Zr36BeAl17C18 (P-6m2)
functional: r2SCAN
formation energy per atom: -0.72 eV atom⁻¹

cubic ThPtPb (No. 216)
functional: r²SCAN+rVV10
formation energy per atom: -1.00 eV atom⁻¹

rhombohedral Zr4Te9 (No. 166)
functional: r²SCAN+rVV10
formation energy per atom: -0.90 eV atom⁻¹

cubic Ca4Ir7Ge6 (No. 229)
functional: r2SCAN
formation energy per atom: -0.66 eV atom⁻¹

rhombohedral Ni8Cu3Ga4Sn2Ge2 (No. 166)
functional: r2SCAN
formation energy per atom: -0.21 eV atom⁻¹

cubic ScZr3N3 (No. 221)
functional: r2SCAN
formation energy per atom: -1.69 eV atom⁻¹

cubic La2CdTe4 (No. 227)
functional: r²SCAN+rVV10
formation energy per atom: -1.38 eV atom⁻¹

orthorhombic Sr3Cu2Ge3 (No. 63)
functional: r2SCAN
formation energy per atom: -0.50 eV atom⁻¹

rhombohedral LuTa3Re3Os (No. 166)
functional: r2SCAN
formation energy per atom: -0.34 eV atom⁻¹

tetragonal Ta3O2 (No. 123)
functional: r2SCAN
formation energy per atom: -1.48 eV atom⁻¹

trigonal TaWSe4 (No. 164)
functional: rVV10
formation energy per atom: -0.56 eV atom⁻¹

monoclinic CuP15 (No. 14), no spin
functional: r2SCAN
formation energy per atom: -0.05 eV atom⁻¹